Computed values

With mBEEF, we obtain for the (110) surface of HfPdNi in I4mm (6.9 Å film) an average DOS within approximately ±0.2 eV of the Fermi level of 0.635 states/eV per atom.
Calculations on Nb2VMo in F-43m with HSE yield an average DOS within approximately ±0.2 eV of the Fermi level of 0.975 states/eV per atom and an average Fermi velocity of 5.790 10⁵ m/s.
With OFR2, we obtain for tellurium (001) in Pm-3m (9.5 Å thick film) (remark: doubtful) an average DOS within approximately ±0.2 eV of the Fermi level of 0.703 states/eV per atom.
Calculations on La6AlSb2 (10-10) in P-62m (22.0 Å thick film) with optB88-vdW yield an average DOS within approximately ±0.2 eV of the Fermi level of 1.388 states/eV per atom.